Calculated properties

monoclinic Sr$_{2}$YAgSe$_{4}$ in P2/m, at 2 GPa by r2SCAN+D3(BJ) => calculated bandgap energy 0.99 eV
TiSi4C5 in I-4, +1.2% biaxial strain in the (001) plane by MS0 => calculated lowest direct band-gap energy E$_{dir}$ 2.420 eV
orthorhombic BaCaAg$_{2}$Sn$_{2}$ in Imm2, -0.75% isotropic strain within the (100) plane by hybrid DFT (HSE06) => N(E) within ~0.2 eV of E$_{F}$ 0.219 states/eV per atom, total energy per atom referenced to zero strain 0.825 meV/atom, mean in-plane normal stress in the tension-positive convention -0.625 GPa
SrPbF6 in R-3 by DFT-LDA => calculated lowest direct band-gap energy E$_{dir}$ 2.981 eV
tetragonal AgCuPbSiTe$_{4}$ in I-4 by r2SCAN+rVV10 => direction-averaged hole mass m$_{h}$ (harmonic mean) 0.350 m0
tetragonal K$_{2}$AgAuH$_{6}$ in I4/mmm by DFT (PBEsol) (remark: doubtful) => mean clamped-ion dielectric constant 8.673, n$_{∞}$ (orientational average) 2.945
orthorhombic AgCu$_{3}$ in Pmmm by DFT (r2SCAN) => compression modulus 139 GPa
tetragonal Rb$_{2}$BeCdAs$_{2}$ in P-4m2 by DFT (r2SCAN) => theoretical density 4.561 g/cm³, avg. NN distance r$_{NN}$ 2.909 Å, a-axis lattice constant 4.419 Å, c-axis lattice parameter 8.246 Å, ⟨d⟩ from the Be site to its 4 NNs 2.654 Å
KGeO2H in Cmcm by GW (G0W0@r2SCAN) => calculated bandgap energy 6.57 eV
hexagonal Al$_{5}$C$_{3}$N in P6$_{3}$mc, -2% isotropic strain within the (0001) plane by hybrid DFT (HSE06) => calculated lowest direct band-gap energy E$_{dir}$ 2.576 eV
Ba2CaSeO6 in Fm-3m by DFT (r2SCAN) => compression modulus 125 GPa
1T-PtS$_{2}$ in P-3m1, +3% biaxial strain in (10-10), no Poisson relaxation by HISS => calculated lowest direct band-gap energy E$_{dir}$ 2.134 eV
Hg2Ge2P3Bi in C2 by PET-MAD-S 1.6 (machine-learned potential) => Voigt–Reuss–Hill shear modulus 27.08 GPa, E$_{VRH}$ 70.71 GPa, Hill-averaged Poisson ratio 0.305, v$_{L}$ (polycrystal) 3.712 km s⁻¹, speed of sound (shear waves, polycrystal) 1.965 km s⁻¹, Debye characteristic temperature from elastic data 223.3 K
monoclinic La$_{3}$Te$_{2}$O in C2/m by DFT (r2SCAN) => N(E) within ~0.4 eV of E$_{F}$ 0.472 states/eV per atom, highest zone-center phonon frequency of the computed cell 212.6 cm^-1
orthorhombic Tl$_{2}$ICl in Amm2 by hybrid DFT (HSE06) => calculated bandgap energy 2.28 eV
GaAl3BAs5 in R3m, -2.25% biaxial strain in the (0001) plane by HLE17 => calculated lowest direct band-gap energy E$_{dir}$ 0.466 eV